Calculated properties

formula  space group  system  method  remark  surface energy [J/m²]
Cs-Au compound CsAu  Fm-3m, #225  (2 1 0) face  r2SCAN  -  0.16
Nb6Mn6Zn2GeSi3  P-6, #174  (11-21) face  r2SCAN  -  2.32
LiCd2InTe4  I-42m  (110) surface  r2SCAN  -  0.30
FeB-type TiSi  Pnma  (001) surface  r2SCAN  -  2.00
BeBrF  Pbcm, #57  (2 1 0) face  r2SCAN+rVV10  -  0.10
Sc6Mn3Ni6RuGa2  C2/m, #12  (0 0 1) face  r2SCAN  -  1.90
Hg2AuGaTe4  I-42m  (102) surface  r2SCAN+rVV10  -  0.30
MAX-phase Zr2GaC  -  (0001) face  r2SCAN  -  1.92
Cu4PdO5  Cccm  (101) surface  r2SCAN  may be polar  1.32
Zr2NiAs2 (zirconium nickel arsenide)  P63/mmc, #194  (10-12) face, nonmagnetic calculation  r2SCAN  -  1.47
Mn3MoO6 (manganese molybdenum oxide)  R3, #146  (10-17) face  r2SCAN+U  -  0.87
Zr4V3CrAs4 (zirconium vanadium chromium arsenide)  Pm, #6  (1 1 -2) face  r2SCAN  -  1.71
Mn9CoGe4 (manganese cobalt germanide)  I222, #23  (1 1 2) face  r2SCAN  -  1.34
Ga2TiO5 (gallium titanium oxide)  Cmcm, #63  (0 2 3) face  r2SCAN  -  0.98
Ba3CaO4 (barium calcium oxide)  Amm2, #38  (0 1 0) face  r2SCAN  -  0.57
U-Ti compound UTi  P6/mmm, #191  (10-12) face  r2SCAN  -  2.03
BNO4  P21/c, #14  (1 0 1) face  r2SCAN+rVV10  perhaps lowered by a distortion  0.89
NaAgF2  R-3m  (01-12) surface  r2SCAN  -  0.55
Ag2(NO3)F  P-6m2, #187  (11-22) face  r2SCAN  perhaps lowered by a distortion  0.07
kagome FeSn  P6/mmm  (30-31) surface  r2SCAN  -  1.11
Cs4Bi3O2F15  Pmm2, #25  (1 2 0) face  r2SCAN  perhaps lowered by a distortion  0.08
Ca5Fe6O14 (calcium iron oxide)  R-3, #148  (10-11) face  r2SCAN  -  0.99
Ti-Nb-Co-Al compound Ti3NbCo8Al4  Pm-3m, #221  (1 1 1) face  PBEsol  -  2.76
Ca2CuFeO3S  P4/nmm, #129  (2 0 3) face  r2SCAN  -  0.89
TaCoAs2  P63/mmc  (10-13) surface, no spin  r2SCAN  -  1.52
SrCaFeNbO6  Cc  (310) surface  r2SCAN  may be polar  1.27
TiC6  R-3m  (0001) surface  r2SCAN  -  0.94
HfOs3B (hafnium osmium boride)  Pm-3m, #221  (1 0 0) face  PBEsol  -  3.22
Cs2NbVS5 (cesium niobium vanadium sulfide)  Cm, #8  (0 0 1) face  r2SCAN  -  0.14
Sr3Ti4Si16N28  P-43m, #215  (1 0 0) face  r2SCAN  -  1.68
Nb33B6N14  P321, #150  (0001) face  r2SCAN  -  2.71
MgHg7Te8 (magnesium mercury telluride)  F-43m, #216  (2 1 0) face  r2SCAN+rVV10  -  0.37